Computed values

Q: What does DFT (r2SCAN) give for a neutral N vacancy in Ba2AuN2 (space group P-1) (30-atom cell)?
A: The mean outward shift of the defect site's first shell of neighbours is -0.612 Å and the largest shift of a host atom is 0.612 Å.

Task: estimate the DFT (r2SCAN) result for a neutral vacancy on the Se sublattice (VSe) (site 2 of 5) in CdZn5SSe5 (space group #156) (36-atom simulation cell).
Answer: mean outward shift of the defect site's first shell of neighbours -0.311 Å and largest shift of a host atom 0.667 Å

Task: estimate the DFT (r2SCAN) result for a neutral Pd-on-Au antisite defect (PdAu) (7-fold site) in Ba6PdAu2Ag (space group #146) (30-atom simulation cell).
Answer: mean outward shift of the defect site's first shell of neighbours -0.074 Å and largest shift of a host atom 0.090 Å

Q: What does DFT (r2SCAN) give for a neutral Ca-on-Au antisite defect (CaAu) (next to 12 Au) in CaAu7 (space group #225) (32-atom simulation cell)?
A: The mean outward shift of the defect site's first shell of neighbours is 0.038 Å and the largest shift of a host atom is 0.038 Å.

Q: What does DFT-PBEsol give for a neutral vacancy on the Sb sublattice (VSb) (site 1 of 2) in Mn4SnSb3 (space group #187) (32-atom simulation cell)?
A: The mean outward shift of the defect site's first shell of neighbours is 0.017 Å and the largest shift of a host atom is 0.041 Å.

Task: estimate the DFT-PBEsol result for a neutral Fe-on-Co antisite defect (FeCo) in Fe2CoNi (space group #187) (36-atom simulation cell) (remark: doubtful).
Answer: mean outward shift of the defect site's first shell of neighbours -0.003 Å and largest shift of a host atom 0.015 Å

Q: What does DFT (r2SCAN) give for a neutral Ru vacancy (site 2 of 2) in PbSnRu2O6 (space group R3) (30-atom cell)?
A: The mean outward shift of the defect site's first shell of neighbours is 0.174 Å.

Q: What does DFT (r2SCAN) give for a neutral Ta-on-Ti antisite defect (TaTi) (site 2 of 3) in Ti5TaC5 (space group #2) (33-atom simulation cell)?
A: The mean outward shift of the defect site's first shell of neighbours is 0.015 Å and the largest shift of a host atom is 0.021 Å.

Task: estimate the DFT (r2SCAN) result for a neutral Ge-on-Pd antisite defect (GePd) (site 3 of 3) in Sr2Pd4CuGe3 (space group #115) (30-atom simulation cell).
Answer: mean outward shift of the defect site's first shell of neighbours -0.016 Å and largest shift of a host atom 0.169 Å

Q: What does DFT (r2SCAN) give for a neutral vacancy on the Ga sublattice (VGa) (site 2 of 5) in ordered BaIn0.5Ga3.5 (space group #115) (30-atom simulation cell)?
A: The mean outward shift of the defect site's first shell of neighbours is 0.098 Å and the largest shift of a host atom is 0.148 Å.

Q: What does DFT (r2SCAN) give for a neutral vacancy on the La sublattice (VLa) (site 2 of 2) in La2ScZrAs4 (space group #10) (32-atom simulation cell)?
A: The mean outward shift of the defect site's first shell of neighbours is -0.005 Å and the largest shift of a host atom is 0.084 Å.

Q: What does DFT (r2SCAN) give for a neutral vacancy on the N sublattice (VN) (site 5 of 8) in Ga2AlB5N8 (space group #6) (32-atom simulation cell)?
A: The mean outward shift of the defect site's first shell of neighbours is 0.137 Å and the largest shift of a host atom is 0.303 Å.

Task: estimate the DFT (r2SCAN) result for a neutral Cu-on-Al antisite defect (CuAl) in TiIrCuAl (space group #216) (32-atom simulation cell).
Answer: mean outward shift of the defect site's first shell of neighbours 0.015 Å and largest shift of a host atom 0.050 Å

Task: estimate the DFT (r2SCAN) result for a neutral V vacancy in VCo7 (space group Fm-3m) (32-atom cell) (remark: doubtful).
Answer: mean outward shift of the defect site's first shell of neighbours -0.041 Å and largest shift of a host atom 0.041 Å

Q: What does DFT-PBEsol give for a neutral Te-on-S antisite defect (TeS) (site 2 of 2) in ordered ZnS0.75Te0.25 (space group #115) (32-atom simulation cell)?
A: The mean outward shift of the defect site's first shell of neighbours is 0.207 Å and the largest shift of a host atom is 0.210 Å.

Task: estimate the DFT (r2SCAN) result for a neutral vacancy on the Ga sublattice (VGa) (site 3 of 7) in Ga7NP2As4 (space group #1) (28-atom simulation cell) (remark: doubtful: the result may have an error that comes from the set-up or the analysis).
Answer: mean outward shift of the defect site's first shell of neighbours 0.174 Å